DFT results

MgZnAl4O8 in R3m, S substituting for O (next to 2 Al, 1 Mg and 1 Zn), 1 in 16 by r2SCAN -> lattice constant a 5.787 Å, lattice constant c 14.32 Å, mean distance from the doped site to its 4 nearest neighbours 2.227 Å, change in volume per atom 4.371 %
Be2Ge2PAs3 in C2, B substituting for Ge, 1 in 8 by r2SCAN -> lattice constant a 11.87 Å, lattice constant b 5.283 Å, lattice constant c 5.280 Å, mean distance from the doped site to its 4 nearest neighbours 2.118 Å, change in volume per atom -3.226 %
Cu2HgSeSnTe3 in Cm, Br atom occupying a Se lattice site, 1 in 4 by r2SCAN -> lattice constant a 8.744 Å, lattice constant b 8.724 Å, lattice constant c 7.570 Å, mean distance from the doped site to its 4 nearest neighbours 2.843 Å, change in volume per atom 1.620 %
B4TiZr in P6/mmm by r2SCAN -> lattice constant a 3.095 Å, lattice constant c 6.791 Å
Co3Fe2Ni3 in P-1 by PBEsol -> lattice constant a 2.453 Å, lattice constant b 4.285 Å, lattice constant c 8.176 Å, density 9.115 g/cm³, mean distance to the nearest neighbour 2.452 Å, mean distance from Ni to its 12 nearest neighbours 2.461 Å
Li2MnBr5 in Cm, Ti substituting for Mn, 1 in 4 by r2SCAN -> lattice constant a 10.52 Å, lattice constant b 8.479 Å, lattice constant c 6.139 Å, mean distance from the doped site to its 5 nearest neighbours 2.442 Å, change in volume per atom 1.264 %
ZnTe in P6422 by r2SCAN -> lattice constant a 4.297 Å, lattice constant c 9.723 Å
NbAu4 in I4/mmm by r2SCAN -> lattice constant a 2.920 Å, lattice constant c 20.54 Å, density 16.70 g/cm³, mean distance to the nearest neighbour 2.888 Å, shortest distance between two atoms 2.867 Å